Computed values

## TiTa5Ge3 [R3]
MS1 results
formation energy per atom: 0.0 eV per atom

## W2C [P-31m], Au substituting for W, 1 in 18
HSE results
electronic density of states near the Fermi level (within about 0.4 eV): 0.361 states/eV per atom

## SrBi2O4 [C2/m], H_{O} center (site 3 of 4), 1 out of 16
LDA results
remark: doubtful: it includes the strain energy of another functional's geometry
substitutional energy: 4.2 eV

## Mg2Pd3Sb [P-3m1]
r²SCAN results
mean atomic volume: 17 Å3/atom

## CaNbSi2O7 [C2], O_{i}⁰ center, 33-atom host supercell, chemical potentials taken from the elemental phases
HSE results
remark: doubtful: it includes the strain energy of another functional's geometry
E_form: -3.1 eV

## Y4AuAg3 [P4/mmm], neutral Ag interstitial, 32-atom cell, from the pure elements
PET-OMat-S (machine-learned potential) results
E_form: 1.6 eV

## Mg3BN3 [P63/m], (0001) surface, 11.2 Å film
WC results
CBM depth below vacuum: 2.9 eV

## MoSeTe [P63mc], two-dimensional crystal, layer number N = 1
rev-vdW-DF2 results
remark: doubtful
valence band maximum below the vacuum level: 5.0 eV

## NaAuSe2 [P21/c], neutral He interstitial, 32-atom cell
r²SCAN results
max. displacement of host atoms: 0.305 Å

## La10In3Sb3 [P-62m]
vdW-DF-C09 results
electronic density of states near the Fermi level (within about 0.4 eV): 1.201 states/eV per atom

## Nb6WCN6 [P3m1], Ta_{Nb} center (site 2 of 6), dopant: Ta, 16.7%
HSE results
electronic density of states near the Fermi level (within about 0.4 eV): 0.079 states/eV per atom

## Mn2Hg5, thin (100)-oriented layer, t ≈ 10 Å, outermost Hg atoms replaced with Au
GGA-PBEsol results
magnetization M: 1.1 μ_B/atom

## Sr2HfBiO6 (0 1 0) surface [P21/c], 6.0 Å slab
r2SCAN+rVV10 results
surface energy per unit area: 1.2 J/m^2

## ScTiCu4In2 [P4/mmm], V_{In}⁰ center (site 1 of 2), 32-atom simulation cell
GGA-PBEsol results
electronic density of states near the Fermi level (within about 0.4 eV): 0.431 states/eV per atom

## RhZn7 [Fm-3m], V_{Zn}⁰ center (next to 12 Zn), 32-atom simulation cell
mBEEF results
electronic density of states near the Fermi level (within about 0.4 eV): 0.347 states/eV per atom

## AuInTe2, V_{Au}⁰ center in a sheet, 32-atom simulation cell
HLE17 results
total spin moment per cell: 1 Bohr magnetons
maximum spin magnetic moment on a single atom: 0.272 Bohr magnetons

## NbFeNi2 [I4/mmm], (100) surface, 9.0 Å film
HSE results
remark: doubtful: it includes the strain energy of another functional's geometry
surface energy per unit area: 2.3 J/m^2

## Pd3Se4 [R-3m]
optB88-vdW results
electronic density of states near the Fermi level (within about 0.4 eV): 0.401 states/eV per atom

## Sn3Si4C3 [P1]
mBEEF results
electronic density of states near the Fermi level (within about 0.4 eV): 0.185 states/eV per atom

## Sc6Sn2O [Fm-3m], (111) surface, 15.3 Å film
HSE results
remark: doubtful: it includes the strain energy of another functional's geometry
surface energy per unit area: 1.1 J/m^2

## TiVAs (1 0 0) surface [P4/nmm], 10.6 Å slab
vdW-DF2 results
work function: 3.7 eV

## CaV2O5 [P21/m], P substituting for O (next to 3 V), 1 in 20
GGA-PBEsol results
remark: doubtful: it relaxed to a cell whose proportions differ from the given one's by over 8%
substitutional energy: 5.4 eV

## InSbGeTe4 [R3m], sheet, 2 layers
HSE03 results
remark: doubtful
CBM depth below vacuum: 4.3 eV

## Ti2MnTe6, As substituting for Te (next to 2 Mn and 1 Ti) in a sheet, 1 in 18
GGA-PBEsol results
remark: doubtful
spin polarisation in the vicinity of the Fermi level: -17.84 %
total spin moment per cell: 7.067 Bohr magnetons

## MgNiSn2 (1 0 0) surface [Cmmm], 9.2 Å slab
r²SCAN results
remark: doubtful
electronic density of states near the Fermi level (within about 0.2 eV): 0.581 states/eV per atom

## Cu3AsS3Se [Cm]
HSE results
electronic density of states near the Fermi level (within about 0.4 eV): 0.008 states/eV per atom

## CuO2Br (11-20) surface [R-3m], 6.3 Å slab
HSE results
magnetization M: 0.3 μ_B/atom

## LaAg5 [P6/mmm], Cu_{Ag} center (6-fold site), 1 out of 30
r²SCAN results
a-axis length: 5.593 Å
c-axis length: 4.665 Å
mean dopant–neighbour distance over the 6 closest atoms: 2.757 Å
relative change in volume per atom: -0.836 %

## Lu5Tl3 [P63/mcm], V_{Tl}⁰ center, in the thallium-rich limit, using a cell of 32 atoms
GAM results
remark: doubtful: it includes the strain energy of another functional's geometry
E_form: 1.8 eV

## Fe2P2O7, (010) film, about 12 Å thick
r²SCAN results
CBM depth below vacuum: 3.5 eV

## ordered ZnS0.5Se0.5 [Cm], V_{Zn}⁰ center (site 2 of 6), 24-atom host supercell, chemical potentials taken from the elemental phases
MACE-MPA-0 (machine-learned potential) results
E_form: 2.9 eV

## SrMg2Ag [Cmcm], (001) surface, 12.6 Å film
r²SCAN results
electronic density of states near the Fermi level (within about 0.2 eV): 0.541 states/eV per atom